- Ga2Al3P3As2 (space group Cm): DFT-PBEsol (remark: without LO-TO splitting) ω_max(Γ) 432 cm^-1
- InGaS3 (space group R3c): DFT-PBEsol (remark: without LO-TO splitting) ω_max(Γ) 351 cm^-1
- copper tin arsenide CuSnAs₂ (space group I-42d): MACE-MPA-0 (machine-learned potential) (remark: without LO-TO splitting) ω_max(Γ) 228 cm^-1
- Ge1 Pd1 Pt1 Si1 (space group Pmn2₁): PET-MAD-S 1.6 (machine-learned potential) (remark: without LO-TO splitting) ω_max(Γ) 375 cm^-1